{"formula": "Ni2Al3", "sg": "No. 164", "case": "N at a vacancy of Ni near Ni on Al's site, single substitution at one Al site, Wyckoff 2d", "xc": "DFT-r2SCAN", "remark": "another form has nearly the same energy", "distance of the N defect from the nearest ideal Ni lattice position [Å]": 1.30}